Calculations on NbCoNi [Cmcm] with HSE06 yield a Debye temperature from elastic constants of 447.7 K.
With PBEsol, we obtain for NiAs-type IrSn [P63/mmc] a DOS near EF (about ±0.2 eV) of 0.391 states/eV per atom, a ⟨vF⟩ of 7.799 10⁵ m/s, a Hill shear modulus of 59.48 GPa, a modulus of elasticity (Hill average) of 160.2 GPa, an elastic constant C11 of 208.0 GPa and an elastic constant C12 of 148.1 GPa.